At the r2SCAN + transition-state theory with a kT/h prefactor level, a Si dangling bond (backed by three Si, a model of the Pb1 centre) near the interface of SiO2 on Si(001) (0.6 Å into the Si from interface 2, total charge 0, reaction: Si-H + H2S → Si-SH + H2) (remark: one path at one site in one model; not checked against measurements) shows a zero-point-corrected log10 of the reverse reaction rate in s⁻¹ at 125 °C of -10.2 and a zero-point-corrected log10 of the reverse reaction rate in s⁻¹ at 400 °C of -0.5.

According to HSE06 + transition-state theory with a kT/h prefactor, an O vacancy near the amorphous SiO₂/β-Ga₂O₃(-201) interface (5.1 Å into the amorphous SiO2 from interface 1, total charge 0, reaction: Si-Si + H2 → Si-H + H-Si) (remark: one path at one site in one model; not checked against measurements) has a zero-point-corrected log10 of the reverse reaction rate in s⁻¹ at 125 °C of -18.8 and a zero-point-corrected log10 of the reverse reaction rate in s⁻¹ at 400 °C of -5.6.